Simulation summary

We ran DFT (PBEsol) on the (010) surface of Y2ZnSn in P21/m (8.4 Å film) and found that its DOS within ~0.2 eV of EF is 0.996 states/eV per atom.

When MgRh2Al(110) in P4/mmm, No. 123 (10.6 Å thick film) is calculated with WC, the DOS within ~0.2 eV of EF is 0.395 states/eV per atom.